An O atom (bonded to C) of intact adsorbed RuCpEt(CO)2 on monoclinic HfO$_2$(-111) hydroxylated to 2.3 bridged and 2.3 terminal OH groups/nm² (surface coverage 0.76 nm⁻²) was studied in r²SCAN ΔSCF on r²SCAN+rVV10 geometries (remark: its lab check passed, but had no case like this), where its core-level O 1s binding energy (from the vacuum level of the adsorbate-free surface, calibrated to one measured line) equals 538.81 eV, its core-level O 1s binding-energy shift (relative to the substrate's own line) equals 3.61 eV, its initial-state part of the O 1s shift (relative to the substrate's own line) equals 2.69 eV and its final-state (screening) part of the O 1s shift (relative to the substrate's own line) equals 0.92 eV. the elementary step Al(CH$_3$)$_3$* → Al(CH$_3$)$_2$* + CH$_3$* over Mo(110) in the presence of 2.9 preadsorbed (CH$_3$)$_3$CN species per nm² (A = 1.75 nm²) was studied in RPBE//rev-vdW-DF2 (remark: an adsorbed state may be short-lived; the reactant is unbound in this method, so this means little), where its activation barrier from the adsorbed reactant equals 0.04 eV. The band of the symmetric C-H stretch of CH3 bonded to C (one mode per cell) at the reacting site after the step Si-H* + Ru(EtCp)(dmpd) → Si-Ru(EtCp)* + Hdmpd (dmpd = 2,4-dimethylpentadienyl) on Si(100)-(2×1) with the dangling bond of each dimer atom saturated by H (simulation cell of 1.2 nm²) was studied in PBEsol (remark: the product may have lower forms), where its mean length of the stretching bonds equals 1.104 Å. Within r²SCAN with half a core hole, an O atom (of a hydroxyl; neighbours In at 2.09 Å (which has 5 O), In at 2.18 Å (5 O); H at 0.968 Å; 0.97 Å from the defect) at interstitial H (charge +1; as a hydroxyl; nearest metals In at 2.5 Å, In at 2.6 Å, Ga at 2.9 Å, In at 3.2 Å and In at 3.5 Å) in amorphous InGaZnO4 of low density (5.53 g/cm³) (1 eV broadening, energy scale calibrated to ZnO's measured peak) (remark: such values missed their lab check; a learned potential made the glass) is found to have an onset of the O K-edge absorption (where the cross-section reaches 0.25 Mb) of 533.29 eV, a centroid of the O K-edge absorption (over 528 to 548 eV) of 539.88 eV, a peak energy of the O K-edge absorption (1st of 3 peaks) of 536.4 eV, a peak energy of the O K-edge absorption (2nd of 3 peaks) of 538.8 eV and a peak energy of the O K-edge absorption (3rd of 3 peaks) of 543.0 eV. The F$_\text{O}$-Li$_\text{Ga}$ complex in beta-gallium oxide (charge +2, spin 3/2, on the Ga site with 4 O at a mean 1.84 Å and the O site with 4 Ga at a mean 2.01 Å, about Cs symmetry, nucleus: O with 1 Li at 1.89 Å and 2 Ga at 1.89 to 2.02 Å, 2.99 Å from the atom with the most spin, mean of 2 alike) was studied in PBEsol on HSE06 geometries (remark: the ground state is unsure), where its isotropic ¹⁷O hyperfine coupling a equals -10.9 MHz, its axial ¹⁷O hyperfine coupling b (A∥ = a + 2b) equals -32.2 MHz, its quadrupole coupling eQVzz/h of ¹⁷O equals -8.08 MHz and its net spin on the atom (in its Voronoi cell) equals 0.641 electrons. Within ωB97M-V//ωB97X-D3(BJ), the gas-phase dissociation Mn(EtCp)(OH)⁺ → Mn(OH) + EtCp⁺ (remark: not checked against measurements; a ground state's spin is unsure) is found to have a dissociation energy at 0 K of 3.78 eV. Within BEEF-vdW on rescaled rev-vdW-DF2 geometries, B/Ru(10-11) (1.5 boron atoms per square nanometre, energetically most favourable site) (remark: the same calculation in rev-vdW-DF2 missed its lab check on pure metals) is found to have an adsorption energy (B taken from gaseous BH3 minus 3/2 H2, negative if exothermic) of -1.95 eV. The F$_\text{O}$-P$_\text{Si}$ complex in hafnon (hafnium silicate) (minimum-energy configuration at every charge state) was studied in HSE06 (remark: the pair may not be bound; not checked against measurements), where its transition level above the valence band top at a hydrostatic volume change of -1.5% (+2/0) equals 3.859 eV, its transition level above the valence band top at a hydrostatic volume change of +1.5% (+2/0) equals 3.845 eV, its transition level above the valence band top at -2% biaxial strain in the (001) plane (+2/0) equals 3.805 eV, its transition level above the valence band top at +2% biaxial strain in the (001) plane (+2/0) equals 3.898 eV, its transition level above the valence band top at -1% strain under uniaxial stress along [100] in the most favourable orientation (+2/0) equals 3.849 eV and its transition level above the valence band top at +1% strain under uniaxial stress along [100] in the most favourable orientation (+2/0) equals 3.872 eV. An O atom (bonded to 2 In and 1 Zn; 2.66 Å from the defect) at an O vacancy (charge 0; the missing O was bonded to 4 In; nearest metals In at 1.8 Å, In at 2.1 Å, In at 2.2 Å, In at 2.8 Å and In at 3.5 Å) in amorphous phase of In-Ga-Zn-O with 4:1:1 cation stoichiometry was studied in r²SCAN (remark: such values missed their lab check; a learned potential made the glass; includes a lasting rearrangement of the glass), where its quadrupole coupling C_Q of ¹⁷O equals -2.70 MHz and its field-gradient asymmetry η equals 0.76. Ni(CH$_2$CHCH$_2$)$_2$* → Ni(CH$_2$CHCH$_2$)(CH$_2$CHCH)* + H* on the Ni-terminated δ-Ni$_2$Si(100) surface (b < a < c setting) with 4.8 I/nm² preadsorbed (A = 1.05 nm²) was studied in harmonic transition-state theory on rev-vdW-DF2 (remark: this method missed its lab check on clean surfaces' barriers; close to its periodic image, so may depend on the cell's size; may be too fast, as any rise to the separated fragments isn't counted), where its log10 of the forward rate constant in s⁻¹ (200 °C) equals 3.9, its log10 of the forward rate constant in s⁻¹ (300 °C) equals 5.4 and its log10 of the forward rate constant in s⁻¹ (400 °C) equals 6.4. Cl$_\text{i}$ in orthorhombic antimony selenide (Pnma) was studied in HSE06, where its distance from the Cl atom to its nearest neighbour, Sb (charge -1) equals 2.83 Å. NO⁻ formation from Co(CO)$_2$(NO)(OH$_2$) by gas-phase DEA with loss of neutral Co(CO)$_2$(OH$_2$) was studied in CCSD(T)//ωB97X-D3(BJ) (remark: not checked against measurements; some of this molecule's thresholds have a large triples correction; spin-contaminated), where its thermochemical threshold energy at 0 K equals 2.11 eV. Within PBEsol, a perovskite (SrTiO$_3$)_8 cell with In occupying 1 and Nb occupying 1 of the Ti positions (most stable configuration found, fully relaxed, P1 symmetry, pseudocubic a ≤ b ≤ c, clamped single-domain values at 0 K) (remark: the same calculation in r2SCAN+rVV10 missed its lab check; a very soft mode makes the permittivity uncertain along one axis; functionals disagree over twofold along one direction; the cell is polar, so this may be a frozen ferroelectric's response; omits the quantum motion that keeps real SrTiO3 non-polar) is found to have a mean static permittivity of 118, a static permittivity along a of 149, a static permittivity along b of 144 and a static permittivity along c of 61.2. an O vacancy near the interface of amorphous ZrO2 on amorphous Al2O3 (0.6 Å into the amorphous ZrO2 from interface 1, total charge 0, reaction: the O vacancy + H2 → 2 H on its cations) was studied in HSE06 + transition-state theory with a kT/h prefactor (remark: one path at one site in one model; the H2 is bound to the site; an end point may not be fully relaxed; more than one step, with one saddle converged; not checked against measurements), where its log10 of the zero-point-corrected reverse rate per second (at 125 °C) equals -1.7 and its log10 of the zero-point-corrected reverse rate per second (at 400 °C) equals 4.5. Within PBE0-D3(BJ)//ωB97X-D3(BJ), the gas-phase dissociative electron attachment e⁻ + Se(OH)(OtBu) → Se(OtBu)⁻ + OH (remark: not checked against measurements) is found to have a thermochemical threshold energy at 0 K of 1.07 eV. An O atom (bonded to 1 In and 3 Zn; 2.96 Å from the defect) at an O vacancy holding one H (charge -1; as H on metal; the missing O was bonded to 3 In; nearest metals In at 2.1 Å, In at 2.2 Å, In at 2.3 Å, Zn at 3.1 Å and Zn at 3.2 Å) in amorphous indium zinc oxide with an atomic In:Zn ratio of 1:1 was studied in HSE06 on r²SCAN geometries (remark: such values missed their lab check; a learned potential made the glass; it may ionize in a larger cell; metals trap two of the electrons, and in HSE06 such forms are almost never as stable as charge +1), where its quadrupole coupling C_Q of ¹⁷O equals -1.54 MHz. A Zn atom (bonded to 4 O; 3.38 Å from the defect) at an O vacancy holding one H (charge -1; as H on metal; the missing O was bonded to 3 In and 1 Ga; nearest metals In at 2.2 Å, In at 2.6 Å, Ga at 2.7 Å, In at 2.8 Å and In at 3.3 Å) in amorphous phase of In-Ga-Zn-O with 5:1:6 cation stoichiometry was studied in r²SCAN (remark: not checked against measurements; a learned potential made the glass; it may ionize in a larger cell; metals trap two of the electrons, and in HSE06 such forms are almost never as stable as charge +1; without the cell's charged background, about 0.2 eV higher per unit of positive charge; with the core hole its sign may differ), where its initial-state Zn 1s binding-energy shift (relative to its element's mean in the defect-free film) equals -0.46 eV and its initial-state Zn 1s binding-energy shift (relative to the same atom without the defect) equals -0.09 eV. Within ωB97M-V//ωB97X-D3(BJ), the gas-phase dissociative ionization e⁻ + MoCl4(thf)2 → MoCl4(thf) + THF⁺ + 2 e⁻ (thf: tetrahydrofuran) (remark: not checked against measurements) is found to have a thermochemical threshold energy at 0 K of 10.01 eV. Within LAK on r²SCAN geometries, an O atom (neighbours Zn at 1.90 Å (which has 4 O), Zn at 1.92 Å (5 O), Zn at 1.96 Å (4 O); 2.74 Å from the defect) at an O vacancy holding two H (charge 0; as two H on metals; the missing O was bonded to 1 Ga and 3 Zn; nearest metals Ga at 1.6 Å, Zn at 2.1 Å, Zn at 2.2 Å, Zn at 3.0 Å and Zn at 3.5 Å) in amorphous gallium zinc oxide with an atomic Ga:Zn ratio of 1:5 (remark: such values missed their lab check; a learned potential made the glass; includes a lasting rearrangement of the glass) is found to have a quadrupole coupling C_Q of ¹⁷O of -3.93 MHz and a field-gradient asymmetry η of 0.58. An added Nb atom in WSi2 (I4/mmm) (having taken the site of one W, which it pushed off) was studied in r²SCAN, where its magnetic moment of Nb equals 0 μB, its relaxation volume equals 31.2 Å³, its shortest Nb-Si distance equals 2.49 Å and its shortest Nb-W distance equals 3.22 Å. Within r²SCAN+rVV10, polar Pca2₁ Hf$_{0.5}$Zr$_{0.5}$O$_2$ with cation-site Al and anion-site H fractions of 3.12% and 1.56% respectively (zero stress, single Zr$_{16}$Hf$_{15}$AlO$_{63}$H SQS cell, homogeneous polarization switching with polar and spacer layers interchanged) (remark: not checked against measurements) is found to have an energy of the reversed state relative to the start, with the dopants left in place of 18.0 meV per formula unit and a spontaneous polarization (half the charge switched along c) of 51.7 μC/cm². Within rev-vdW-DF2, NH$_2$NH adsorbed on Ir(111) precovered with 1.9 hfac per nm² (1.61 nm² cell, hfac: hexafluoroacetylacetonate) is found to have a net Bader charge on the adsorbate of -0.04 e, a work function change on adsorption of -0.42 eV and a highest harmonic wavenumber of the adsorbate of 3360 cm-1. Within r²SCAN, C on O's site with added H near the interface of amorphous Al2O3 on β-Ga2O3(-201) (0.8 Å into the β-Ga2O3 from interface 1) (remark: one site in one model; the defect moves or rebonds away from this site; the passivant doesn't stay bonded at the defect; an unsure charge correction; not checked against measurements) is found to have a binding energy (positive if bound) relative to interstitial H 4.3 Å into the β-Ga2O3 (Fermi level at the VBM of β-Ga2O3) of -0.37 eV. a threefold-coordinated In atom (two P neighbors, one O neighbor, one dangling bond) near the Al$_2$O$_3$/In-terminated InP(001) interface (0.4 Å into the InP from interface 2, the lower cation-terminated (001) face of InP against Al2O3, total charge +1, reaction: In-H + H in a bond of the channel → bare In + H2) was studied in HSE06 (remark: one path at one site in one model; the bonds that change differ from those named; the reactants have a lower arrangement; not checked against measurements), where its forward barrier equals 0.70 eV. The Ge$_\text{Si}$-Sn$_\text{Si}$ complex in α-quartz silica (spin-polarized, total moment 1 μB at charge state -1 and 0 μB at charge state -2) was studied in HSE06 (remark: the same atoms are lower as another defect), where its transition level above valence band (-1/-2) equals 6.46 eV and its transition level below conduction band (-1/-2) equals 1.37 eV. An N atom (bonded to 2 C and Si, and to Al of the surface; one of 2 alike) of intact adsorbed SiH2(NMe2)2 on pristine (0001) facet of α-phase Al$_2$O$_3$ (surface coverage 0.73 nm⁻²) was studied in HSE06 ΔSCF on r²SCAN+rVV10 geometries (remark: its lab check passed, but had no case like this; partly dissociated, with a bond stretched by over 18%; a bond of the surface opens), where its core-level N 1s binding energy (from the vacuum level of the adsorbate-free surface, calibrated to one measured line) equals 403.79 eV. The etch step *OH + *OH → *O + H2O(g) (H2O forming from OH and a neighbouring OH; once the site has reacted with 2 HF) on unmodified (-111) face of monoclinic-phase ZrO$_2$ (cell area 1.33 nm²) was studied in rev-vdW-DF2//r²SCAN+rVV10 (remark: not checked against measurements; other bonds change too; the initial surface may have a lower form), where its reaction energy (to the separated products, at the best site found) equals 1.19 eV. Within r²SCAN+rVV10, the Ruddlesden-Popper phase Sr$_5$Ti$_4$O$_{13}$ with 2 Ba substituted for Sr in a cell of 2 formula units (lowest arrangement found, stress-free, space group Cm, the ideal Ruddlesden-Popper cell's axes a ≤ b) (remark: not checked against measurements; functionals disagree on whether it's polar; includes local shifts around the defects) is found to have a mean polar displacement of Ti along a of 0.024 Å, a mean polar displacement of Ti along b of 0.024 Å and a mean polar displacement of Ti along c of 0.005 Å. V_In with added H near the a-HfO$_2$/a-In$_2$O$_3$ interface (a-In$_2$O$_3$ side of interface 1, d = 0.8 Å) was studied in HSE06 (remark: one site in one model; a metastable level; the glass itself may hold the carrier; involves a charge at which the stack's own anions bond to each other; this method missed its lab check), where its transition level above valence band of amorphous In2O3 (+2/+1) equals 1.62 eV. Bi_1 on Rh(110) was studied in transition-state theory on RPBE with PBEsol's prefactor (remark: the same calculation in r2SCAN+rVV10 missed its lab check on barriers), where its rate per path of hopping in the second easiest direction (25 °C) equals 4.6e-08 s⁻¹, its rate per path of hopping in the second easiest direction (100 °C) equals 0.00038 s⁻¹, its rate per path of hopping in the second easiest direction (250 °C) equals 11 s⁻¹ and its rate per path of hopping in the second easiest direction (400 °C) equals 3200 s⁻¹. Within r²SCAN+rVV10, Ge(111), with one H on each top Ge atom, after adsorbing 7.2 O per nm² (1.25 nm² cell) is found to have a number of broken back bonds in the cell of 0. Cleavage fracture on (10-10) planes in MoP (molybdenum phosphide) (P-6m2) (WC-type structure, cut between atomic planes 1.87 Å apart, with P outermost on one side and Mo on the other, reconstructed in a cell of 6.36 × 6.47 Å) was studied in r²SCAN+rVV10 on r²SCAN geometries (remark: not checked against measurements; r2SCAN probably overstates the clean faces' magnetism), where its relaxed work of separation (both faces together, for the lowest structure found in r2SCAN) equals 4.60 J/m².